Q: What does transition-state theory on rev-vdW-DF2//r2SCAN+rVV10 give for the reaction HfCp2Cl2 → C10H9Cl2Hf* + H* (by C-H scission; HfCp2Cl2 = dichlorobis(cyclopentadienyl)hafnium) at a full inhibitor layer of butanethiol (bound by BuSH → C4H9S* + ½ H2; 6.1 per nm²) on clean W(110) (1.48 nm² slab cell, gas phase at 10 Pa) (remark: not checked against measurements; from a constrained structure, not a true saddle; the final products' energy is unknown; the inhibitors move aside, over an unknown barrier; with estimated vibrations)?
A: The log10 of the net rate per site in s⁻¹ at 150 °C, ignoring competing reactions is -83.1, the log10 of the net rate per site in s⁻¹ at 250 °C, ignoring competing reactions is -67.6 and the log10 of the net rate per site in s⁻¹ at 350 °C, ignoring competing reactions is -57.0.

Task: estimate the transition-state theory on rev-vdW-DF2//r2SCAN+rVV10 result for the reaction O-H* + HfCl4 → O-HfCl3* + HCl at a full inhibitor layer of aniline (bound by aniline + OH* → C6H6N* + H2O; 4.6 per nm²), less one molecule per cell, on surface-hydroxylated (-111)-oriented monoclinic HfO$_{2}$ carrying 2.3 terminally bound and 2.3 bridged OH per nm² (1.31 nm² slab cell, gas phase at 10 Pa) (remark: not checked against measurements; with estimated vibrations).
Answer: decadic logarithm of the rate coefficient in s⁻¹ for reaction out of the adsorbed state at 250 °C 3.0

Task: estimate the transition-state theory on rev-vdW-DF2//r2SCAN+rVV10 result for hydridodimethylaluminium adsorbed on a full inhibitor layer of butanethiol (bound by BuSH → C4H9S* + ½ H2; 5.6 per nm²), less one molecule per cell, on clean TiN (100) facet (slab cell with a surface area of 1.78 nm²) (remark: not checked against measurements; the reference layer relaxed to a lower form; with estimated vibrations).
Answer: Arrhenius activation energy of molecular desorption at 250 °C 0.92 eV, log10 of the molecular desorption rate constant in s⁻¹ at 150 °C 8.9, log10 of the molecular desorption rate constant in s⁻¹ at 250 °C 11.0 and log10 of the molecular desorption rate constant in s⁻¹ at 350 °C 12.4

Task: estimate the optB88-vdW//r2SCAN+rVV10 result for the reaction Ru(tmm)(CO)3 → C7H5O3Ru* + H* (by C-H scission; Ru(tmm)(CO)3 = tricarbonyl(trimethylenemethane)ruthenium) at a full inhibitor layer of CF3C2H4SH (bound by CF3C2H4SH → C3H4SF3* + ½ H2; 5.7 per nm²), less one molecule per cell, on bare Ru(0001) (1.57 nm² cell) (remark: not checked against measurements; the inhibitors move aside, over an unknown barrier; the reference layer relaxed to a lower form).
Answer: energy of the adsorbed products relative to the separated reactants 1.09 eV

Q: What does transition-state theory on r2SCAN+rVV10 (no better than guessing on published processes) give for the initial uptake of tetrakis(ethylmethylamido)hafnium with no inhibitor on bare cubic TaN(100), distorted versus amorphous SiO2 with 4.1 OH per nm² (precursor supplied at 10 Pa) (remark: this method missed its lab check on sticking probabilities; first steps on ideal surfaces, not a film's selectivity; one patch of a glass that a learned potential made; the slab has a lower form; this approach missed its lab check on selectivity; uptake on SiO2 may be too high; uptake on TaN(100) may be too high)?
A: The log10(rate on TaN(100) / rate on SiO$_{2}$) at 150 °C is 0.0, the log10(rate on TaN(100) / rate on SiO$_{2}$) at 250 °C is 0.0 and the log10(rate on TaN(100) / rate on SiO$_{2}$) at 350 °C is 0.0.

Task: estimate the r2SCAN+rVV10 result for the reaction [C6H6N]* + Ru(tmm)(CO)3 → [C6H6N]Ru(tmm)(CO)2* + CO (Ru(tmm)(CO)3 = tricarbonyl(trimethylenemethane)ruthenium) at a full inhibitor layer of aniline (bound by aniline + OH* → C6H6N* + H2O; 2.7 per nm²), less one molecule per cell, on amorphous MoO$_{3}$, OH coverage 4.1 nm⁻² (native MoOx model) (slab cell with a surface area of 1.46 nm²) (remark: not checked against measurements; one patch of a glass that a learned potential made).
Answer: energy of the adsorbed products relative to the separated reactants 0.67 eV and ΔE$_{rxn}$ (separated reactants → separated products) 0.91 eV

Task: estimate the r2SCAN+rVV10 result for the reaction N-H* + Hf(MeCp)2Me(OMe) → N-Hf(MeCp)2Me* + MeOH (Hf(MeCp)2Me(OMe) = methoxo(methyl)bis(methylcyclopentadienyl)hafnium) on amorphous Si$_{2}$N$_{2}$O (1.7 NH$_{2}$/nm², 3.4 OH/nm², 3.4 NH/nm²) (slab cell with a surface area of 1.18 nm²) (remark: not checked against measurements; its edge-sharing tetrahedra may be unusually reactive; one patch of a glass that a learned potential made; the slab has a lower form).
Answer: energy of the adsorbed products relative to the separated reactants -0.46 eV, ΔE$_{rxn}$ (separated reactants → separated products) 0.28 eV and gaseous product desorption energy 0.74 eV

Task: estimate the transition-state theory on rev-vdW-DF2//r2SCAN+rVV10 result for the reaction [C6H12BO2]* + HfCl4 → Cl* + [C6H12BO2]HfCl3* at a full inhibitor layer of pinacolborane (bound by HBpin → BC6H12O2* + ½ H2; 2.7 per nm²) on bare Cu(111) (1.48 nm² cell, gas at 10 Pa) (remark: not checked against measurements; from a constrained structure, not a true saddle; the top may be a constrained point on the way into the layer; with estimated vibrations).
Answer: Arrhenius activation energy at 250 °C, relative to the adsorbed state 1.91 eV, decadic logarithm of the rate coefficient in s⁻¹ for reaction out of the adsorbed state at 250 °C -5.3, log10 of the back-reaction rate constant in s⁻¹ at 250 °C 3.7 and log10 of the site-normalized forward reaction rate in s⁻¹ at 250 °C, treating the reaction as irreversible -15.9